DFT results

Q: What does DFT (PBE) give for BaMnZn2 in P4/mmm (spins ferromagnetic)?
A: The K_0 is 44 GPa.